Simulation summary

Within PET-OMat-S (machine-learned potential), the Hf_W defect in WMnRu₂ in Fm-3m (1 in 8) is found to have a ΔE_sub of -1.42 eV.

Ir substituting for Zr in ZrV2O7 in Pa-3 (1 in 4) was studied in PBEsol, where its ΔE_sub equals 8.78 eV.

Hf substituting for In (site 2 of 5) in In5Al2PAs6 in Imm2 (1 in 10) was studied in r2SCAN, where its ΔE_sub equals 0.40 eV.

Sc substituting for Ca in Sr2CaO3 in Fddd (1 in 4) was studied in PBEsol, where its ΔE_sub equals 0.33 eV.

Si substituting for Ge (site 1 of 2) in Al2Ge2O7 in P21/m (1 in 8) was studied in r²SCAN+rVV10, where its ΔE_sub equals -3.31 eV.

Within r²SCAN+rVV10, the Sb_Pd defect in TaPd₂ in Immm (1 in 18) (remark: doubtful: it includes the strain energy of another functional's geometry) is found to have a ΔE_sub of 0.74 eV.

Within HSE06, the Sb_Te defect (next to 1 Hg and 3 Zn) in HgZn₃SeTe₃ in P3m1 (1 in 12) is found to have a ΔE_sub of 1.50 eV.

Hg substituting for Ga in Zr2Pt2GaAl in P-6m2 (1 in 6) was studied in HSE06 (remark: doubtful), where its ΔE_sub equals 1.20 eV.

Within PBEsol, Na substituting for Ca (8-fold site) in Ca3Ir2Si4 in C2/m (1 in 9) is found to have a ΔE_sub of 1.41 eV.

The P_S defect (next to 1 Zn) in Zn₂In₂S₅ in R3m (1 in 20) was studied in r²SCAN+D3(BJ), where its ΔE_sub equals 2.36 eV.

Within optB88-vdW, the Nb_Ti defect (12-fold site) in Ti₂As in P31m (1 in 18) (remark: doubtful: it includes the strain energy of another functional's geometry) is found to have a ΔE_sub of 0.84 eV.

Within vdW-DF-cx, the Ge_Sn defect in Ba₂ZnSn in P2₁/m (1 in 8) (remark: doubtful: it includes the strain energy of another functional's geometry) is found to have a ΔE_sub of 0.20 eV.

The Al_Zn defect in Ti₂RuZn in P4/mmm (1 in 8) was studied in PET-OMat-S (machine-learned potential), where its ΔE_sub equals -0.25 eV.

The Pt_Si defect in Nb₃Si₂ in P4/mbm (1 in 12) was studied in HSE06, where its ΔE_sub equals 0.01 eV.

Within r2SCAN, the Co_Nb defect (5-fold site) in tetragonal Nb₄N₃ (1 in 20) is found to have a ΔE_sub of 2.13 eV.

The Hg_Al defect in MgAu₈Al₂ in P-1 (1 in 6) was studied in PET-MAD-S 1.6 (machine-learned potential), where its ΔE_sub equals 1.30 eV.

Within HSE06, Al substituting for Pt in a sheet of PtSe2 (1 in 12) (remark: doubtful: it includes the strain energy of another functional's geometry) is found to have a ΔE_sub of -0.18 eV.

The Au_Ni defect in hcp Ni in P6₃/mmc (1 in 36) was studied in PET-OMat-S (machine-learned potential), where its ΔE_sub equals 0.65 eV.

The Hf_Ti defect in MgTiCu₄ in F-43m (1 in 4) was studied in PBEsol, where its ΔE_sub equals -0.49 eV.

Within HSE06+D3(BJ), Se substituting for S (site 2 of 8) in Hf4ZrS8Te2 in P3m1 (1 in 24) is found to have a ΔE_sub of 0.52 eV.

The Ag_Au defect in TiAu₂ in I4/mmm (1 in 18) was studied in PET-OMat-S (machine-learned potential), where its ΔE_sub equals 0.64 eV.

Within LDA, the Bi_As defect (site 1 of 3) in Ca₂MnNi₃As₄ in C222 (1 in 12) (remark: doubtful: it includes the strain energy of another functional's geometry) is found to have a ΔE_sub of 1.93 eV.

The In_Mn defect in L21 MnCo₂Si (1 in 8) was studied in r2SCAN, where its ΔE_sub equals 2.71 eV.

The B_C defect in AA-stacked graphite (C) (1 in 36) was studied in PET-OMat-S (machine-learned potential) (remark: doubtful: it includes the strain energy of another functional's geometry), where its ΔE_sub equals 0.90 eV.